Simulation summary

| Formula | Symmetry | System | Method | Remark | Result |
|---|---|---|---|---|---|
| AuCaIn2(010) surface | Cmcm, orthorhombic | film thickness 10.8 Å | PBEsol | doubtful | electronic density of states near the Fermi level (within about 0.2 eV) 0.363 states/eV per atom |
| Al3Nb2Ru(10-10) surface | P63/mmc, hexagonal | film thickness 8.9 Å | r2SCAN+SOC | - | electronic density of states near the Fermi level (within about 0.2 eV) 0.583 states/eV per atom |
| Si2Th(10-11) surface | P6/mmm, hexagonal | film thickness 10.7 Å | PBEsol | doubtful | electronic density of states near the Fermi level (within about 0.2 eV) 0.685 states/eV per atom |
| SnTiZr(10-10) surface | P-62m, hexagonal | film thickness 19.3 Å | PBEsol | - | electronic density of states near the Fermi level (within about 0.2 eV) 0.931 states/eV per atom |
| La3Co3Sb | P63/m | (0001) surface, 8.5 Å film | r2SCAN | - | electronic density of states near the Fermi level (within about 0.2 eV) 0.557 states/eV per atom; degree of spin polarisation around EF -24.86 %; largest local magnetic moment (spin contribution) 0.590 μ_B |
| ScPd2Cu | I4/mmm | (100) surface, 10.1 Å film | r2SCAN+SOC | - | electronic density of states near the Fermi level (within about 0.2 eV) 0.412 states/eV per atom |
| BaRh2Sb | R-3m, rhombohedral | - | PBEsol | - | electronic density of states near the Fermi level (within about 0.2 eV) 0.421 states/eV per atom; mean carrier speed at the Fermi energy 4.247 10⁵ m/s |
| IrGaGe2 | Cmcm | (001) surface, 11.7 Å film | r2SCAN | - | electronic density of states near the Fermi level (within about 0.2 eV) 0.312 states/eV per atom |